1. RbKGeSe2S (C2/m): HSE06 theoretical minimum direct band gap 2.83 eV, bandgap calculated with spin–orbit coupling (SOC) 2.72 eV
2. C24H20CdN10O6 (P-1): HSE06 theoretical Eg 2.84 eV